{"formula": "SrMg₆Ge₂", "sg": "P4/mmm, tetragonal", "case": "Zn substitutional on Ge, sublattice concentration 1/8", "xc": "HSE06", "remark": "doubtful", "substitution energy [eV]": 0.58}
{"formula": "SrMg3La2", "sg": "P4/mmm", "case": "(110) surface, 8.4 Å film", "xc": "HSE06", "calculated band gap [eV]": 0.00}
{"formula": "Mg3CdTe4", "sg": "Pm-3m", "xc": "r2SCAN", "density [g/cm³]": 5.378, "mean distance to the nearest neighbour [Å]": 2.994, "lattice constant a [Å]": 5.989, "mean distance from Cd to its 6 nearest neighbours [Å]": 2.994, "mean distance from Mg to its 6 nearest neighbours [Å]": 2.994}
{"formula": "Au₂Ag₃", "sg": "I4/mmm, tetragonal", "case": "Zn substitutional on Ag (next to 4 Ag and 8 Au), sublattice concentration 1/15", "xc": "PBEsol", "substitution energy [eV]": -0.32}